## interstitial O in amorphous In-Ga-Zn oxide (In:Ga:Zn = 1:1:2), at a site where it rests at charge 0 as a peroxide ion, with O bonded to Ga at 2.14 Å, Zn at 2.16 Å, In at 2.22 Å, and O bonded to Ga at 1.91 Å, Zn at 2.10 Å, Zn at 2.11 Å
HSE06 hybrid DFT results
remark: a learned potential made the glass; not checked against measurements, and a related check on crystals missed; the RPA puts such levels lower in energy; one site in one model
E_CBM - E(2−/0): 0.87 eV

## O interstitial in amorphous In-Ga-Zn-O (In:Ga:Zn = 1:3:2), averaged across sites
HISS results
remark: a learned potential made the glass; not checked against measurements, and a related check on crystals missed
E_CBM - E(2−/0): 1.70 eV
E(2−/0) - E_VBM: 2.07 eV

## an interstitial O2 molecule in amorphous Ga-Zn oxide (Ga:Zn = 1:5), at a site beside a void where it rests at charge 0 as a triplet O2 molecule, with O bonded to Zn at 2.49 Å, and O bonded to no metal
HSE06 (relaxed in HSE06) results
remark: a learned potential made the glass; not checked against measurements, and a related check on crystals missed; one site in one model
E_CBM - E(2−/0): 0.52 eV
E_CBM - E(−/0): 0.56 eV
E_CBM - E(2−/−): 0.48 eV

## molecular O2 interstitial defect in a-In2O3, mean over sites next to voids
HSE06 (relaxed in HSE06) results
remark: a learned potential made the glass; not checked against measurements, and a related check on crystals missed
E_CBM - E(2−/0): 0.29 eV
E_CBM - E(−/0): 0.39 eV
E_CBM - E(2−/−): 0.18 eV

## interstitial H in amorphous Ga-Zn-O with an Ga/Zn atomic ratio of 1/2, simulation cell of 156 atoms, sample ID 7
DD-PBE0 results
remark: a learned potential made the glass; not checked against measurements
E_CBM − ε(+1/-1) for the lowest-energy site at each q (hydride only at q = -1): -0.02 eV
(+1/-1) charge transition level below the conduction band minimum, between the most stable site of each charge state: -0.02 eV

## interstitial O2 in a-InGaZnO with In:Ga:Zn = 4:2:3, at a site beside a void where it rests at charge 0 as a triplet O2 molecule, with O bonded to In at 2.51 Å, In at 2.64 Å, and O bonded to no metal
HSE06 (relaxed in HSE06) results
remark: a learned potential made the glass; not checked against measurements, and a related check on crystals missed; one site in one model
E_CBM - E(2−/0): 0.48 eV
E_CBM - E(−/0): 0.73 eV
E_CBM - E(2−/−): 0.22 eV

## interstitial O in amorphous In-Zn-O with an In/Zn atomic ratio of 5/1, site relaxing to a peroxide at q = 0, d(O–In) = 2.13, 2.21 Å on the first O and 2.14, 2.33, 2.63 Å on the second
HSE06 hybrid DFT results
remark: a learned potential made the glass; not checked against measurements, and a related check on crystals missed; the RPA puts such levels lower in energy; one site in one model
E_CBM - E(2−/0): 0.37 eV

## an interstitial O2 molecule in amorphous In-Ga-Zn oxide (In:Ga:Zn = 2:1:2), at a site beside a void where it rests at charge 0 as a triplet O2 molecule, with O bonded to In at 2.57 Å, and O bonded to no metal
HSE06 hybrid DFT results
remark: a learned potential made the glass; not checked against measurements, and a related check on crystals missed; one site in one model
E_CBM - E(2−/0): 0.56 eV
E_CBM - E(−/0): 0.81 eV
E_CBM - E(2−/−): 0.31 eV

## Cl_O defect in a-In-Ga-Zn-O with a cation ratio of In:Ga:Zn = 1:1:4, O site, original bond lengths 1.84 Å (Ga), 1.99 Å (Zn), 2.18 Å (In), 2.25 Å (Zn)
DD-PBE0 results
remark: a learned potential made the glass; not checked against measurements; one site in one model
E_CBM - E(−/+): -0.03 eV

## nitrogen substituting for oxygen in amorphous indium zinc oxide with In:Zn = 1:3, at the oxygen position bound to zinc at 1.96, 1.96 and 1.99 Å and to indium at 2.18 Å before defect formation
HSE06 hybrid DFT results
remark: a learned potential made the glass; not checked against measurements, and a related check on crystals missed; the RPA puts such levels lower in energy; one site in one model; may include the glass's own relaxation
E_CBM - E(−/+): 0.63 eV

## Cl on O's site in amorphous Ga2O3, at an O site originally bonded to Ga at 1.79 Å, Ga at 1.86 Å, Ga at 1.98 Å
DD-PBE0 results
remark: a learned potential made the glass; not checked against measurements; one site in one model; the ion has left its site, so it's more like an interstitial near a neutral vacancy; includes a lasting rearrangement of the glass
E_CBM - E(−/+): 0.86 eV

## F_O in low-density a-InGaZnO4 (4.75 g/cm³), O site with d(O–Ga) = 1.83 Å, d(O–Zn) = 2.00 Å, d(O–In) = 2.06 Å in the defect-free cell
r2SCAN meta-GGA results
remark: a learned potential made the glass; not checked against measurements; one site in one model; in a larger cell the conduction band may take its electrons; includes a lasting rearrangement of the glass
E_CBM - E(−/+): -0.33 eV